Simulation summary

Task: estimate the ωB97M-V/SMD//B3LYP-D4 result for water-induced Si–H bond rupture in Si(GeH₃)(SiH₃)₂–H, a cluster model for SiGe, in aqueous solution (3 further explicit waters, in pure water, associative path) (remark: this method missed its lab check).
Answer: gas-phase electronic contribution to the activation free energy at 25 °C 141.3 kJ/mol, contribution of implicit solvation to the free energy of activation at 25 °C -34.8 kJ/mol, ZPE correction to the activation free energy at 25 °C -10.6 kJ/mol, thermal enthalpy term in the activation free energy at 25 °C -1.2 kJ/mol and activation entropy term −TΔS‡ at 25 °C 46.6 kJ/mol

Q: What does scalar-relativistic r²SCAN give for a single gas-phase pair of neutral Be and Zn atoms (lowest electronic state found, relative to the separate atoms) (remark: not checked against measurements)?
A: The interaction energy at a separation of 0.1 Å is 8511.4 eV, the interaction energy at a separation of 0.125 Å is 5928.8 eV, the interaction energy at a separation of 0.15 Å is 4312.1 eV, the interaction energy at a separation of 0.2 Å is 2459.4 eV, the interaction energy at a separation of 0.25 Å is 1509.4 eV and the interaction energy at a separation of 0.3 Å is 986.9 eV.

Q: What does DD-RSH-CAM give for a F_C center in B₄C (Cm) (on the 2a site with 4 B neighbours at a mean 1.56 Å) (remark: a further charge may be stable)?
A: The most positive stable charge state is 1 e and the lowest stable defect charge state is -1 e.

Q: What does RPBE on rescaled r²SCAN geometries give for I bound to a monovacancy in Cu (Fm-3m) (I next to 12 Cu, including the vacancy's formation, I taken from HI with release of H2) (remark: not checked against measurements)?
A: The energy of solution ΔE_sol (ZPE not included) is 2.87 eV and the solution energy E_sol with r²SCAN ZPE is 2.89 eV.

Q: What does rev-vdW-DF2 give for the band of the scissor of NH2 bonded to two Si (one mode per cell) at the reacting site after the step N-H* + MoCl5 → N-MoCl4* + HCl on β-Si3N4(0001) with 6.0 NH2 and 6.0 NH per nm² (1.5 nm² cell) (remark: such values missed their lab check in r2SCAN+rVV10; the product may have lower forms)?
A: The harmonic frequency is 1547 cm^-1.

Q: What does r2SCAN give for MoSi2 (I4/mmm) (C11b structure, under a constant hydrostatic pressure of 4 GPa, in shear on (110) along [1-11], other stresses relaxed, stress and strain counted from the hydrostatic state)?
A: The ΔV/V_0 at shear strain γ = 21% is 2.4 %, the ΔV/V_0 at shear strain γ = 24.5% is 3.1 %, the ΔV/V_0 at shear strain γ = 28% is 3.9 % and the ΔV/V_0 at shear strain γ = 31.5% is 4.7 %.

Q: What does B2GP-PLYP-D3(BJ)//ωB97X-D3(BJ) give for the gas-phase dissociative electron attachment e⁻ + SiMe(SiH3) → SiMe + SiH3⁻ (remark: not checked against measurements)?
A: The thermochemical threshold at 0 K is 1.29 eV.

Q: What does TASK on r²SCAN geometries give for magnesium-doped P6₃mc GaN with 2.08% substitution on the gallium sublattice (9.2×10²⁰ dopant atoms/cm³) (periodic array of neutral dopants, at the undoped r2SCAN lattice, no spin-orbit coupling) (remark: the same calculation in HSE06 missed its lab check)?
A: The optical mass for E ∥ c in the rigid-band model of the undoped crystal at matched hole density is 1.43 m0 and the optical effective mass perpendicular to the c axis of the undoped host in the rigid-band approximation at the same hole concentration is 1.40 m0.

Q: What does harmonic transition-state theory on rev-vdW-DF2 give for Ti(CH₂)(CH₃)(ads) → Ti(CH₃)(ads) + CH₂(ads) on C54-phase TiSi₂(111) with Si termination (remark: this method missed its lab check on barriers)?
A: The log10(k_1/s⁻¹), forward step, T = 200 °C is 7.5, the log10(k_1/s⁻¹), forward step, T = 300 °C is 8.6, the log10(k_1/s⁻¹), forward step, T = 400 °C is 9.4 and the log10 of the backward rate constant in site⁻¹ s⁻¹ at 300 °C and unit coverages is 7.8.

Q: What does r²SCAN on r²SCAN+rVV10 geometries give for a C atom (bonded to H, O and C, and to O of the surface) of intact adsorbed MeCHO on amorphous HfO₂ bearing 6.7 OH groups per square nanometer (coverage 0.84 per nm²) (remark: one small patch, and a learned potential made the glass; a bond of the surface opens)?
A: The ground-state Bader charge of C is 0.99 e, the C Bader charge (core-hole state, incl. hole charge) is -0.09 e and the increase in the adsorbate's Bader electron population with the core hole (an overestimate of the charge transfer) is 0.63.

Q: What does ωB97M(2)//PBE0-D3(BJ) give for the gas-phase reaction GeCl2(CO) → GeCl2 + CO (remark: not checked against measurements; a ligand is only loosely held)?
A: The bond dissociation energy at 298 K (as an enthalpy) is 9.3 kJ/mol.

Q: What does r2SCAN give for an In atom (bonded to 5 O; 2.83 Å from the defect) at an O vacancy (charge +2; the missing O was bonded to 4 In; nearest metals In at 2.3 Å, In at 2.4 Å, In at 2.4 Å, In at 2.8 Å and In at 3.4 Å) in a-InGaZnO (In:Ga:Zn = 10:1:1) (remark: not checked against measurements; a learned potential made the glass; without the cell's charged background, about 0.2 eV higher per unit of positive charge; with the core hole its sign may differ)?
A: The In 1s binding energy shift without final-state effects, relative to the In average in the defect-free film is 0.27 eV and the initial-state contribution to the In 1s binding energy shift, referenced to the same atom with no defect present is 0.31 eV.